PET-OMat-S+D3(BJ) (machine-learned potential) run on rhombohedral CdZn6S7 (space group R3m, rhombohedral) finished: compression modulus = 72 GPa